Calculated properties

compound	space group	functional	remark	formation energy [eV atom⁻¹]
InGaS3	R3c	DFT (r2SCAN)	doubtful: it includes the strain energy of another functional's geometry	-0.67
Li3AuH4O4	Cm	DFT-LDA	doubtful: it includes the strain energy of another functional's geometry	-1.44
HfSeTe	P3m1	PET-MAD-S 1.6 (machine-learned potential)	doubtful: it includes the strain energy of another functional's geometry	-1.25
ordered Cd0.2Mg0.4Zn0.4Te	Pm	PET-OMat-S (machine-learned potential)	-	-0.62